## SrNiSi in P213, No. 198
HSE06 hybrid DFT results
calculated band-gap energy: 0.00 eV

## Sr2CoMnO6 in I4/mmm, No. 139
HSE06 hybrid DFT results
calculated band-gap energy: 0.00 eV

## K3Y3ZrS8 in R-3m, No. 166
HSE06 hybrid DFT results
calculated band-gap energy: 2.79 eV

## ordered Mg0.5Zn0.5Zr3 in Pm-3, No. 200
r2SCAN meta-GGA results
calculated band-gap energy: 0.00 eV

## BaCaHfSnO6 in F-43m
HSE06 hybrid DFT results
calculated band-gap energy: 5.55 eV

## TiMnFeSb in F-43m, No. 216
HSE06 hybrid DFT results
calculated band-gap energy: 0.00 eV

## LiCeBe2H8 in P-3, No. 147
r2SCAN meta-GGA results
calculated band-gap energy: 0.92 eV

## Cs3Sc3ZrS8 in R-3m, No. 166
r2SCAN+rVV10 results
calculated band-gap energy: 1.68 eV

## ZnPdF6 in R-3, No. 148
GW (G₀W₀@r2SCAN) results
calculated band-gap energy: 4.57 eV

## Ba3CeMnS6 in R-3c, No. 167
r2SCAN+rVV10 results
calculated band-gap energy: 0.09 eV

## KAgCo2Cl6 in C2/c, No. 15
HSE06 hybrid DFT results
calculated band-gap energy: 3.64 eV

## CsRbCuF6 in C2, No. 5
HSE06 hybrid DFT results
calculated band-gap energy: 2.02 eV

## YSc5S6 in C2/m
HSE06 hybrid DFT results
calculated band-gap energy: 0.00 eV

## Rb2HfBr5F in I4mm, No. 107
HSE06 hybrid DFT results
calculated band-gap energy: 4.24 eV

## C6H9IS3 in P-1, No. 2
r2SCAN+rVV10 results
calculated band-gap energy: 2.99 eV

## PtAl2Br4Cl4 in C2/m, No. 12
HSE06 hybrid DFT results
calculated band-gap energy: 3.30 eV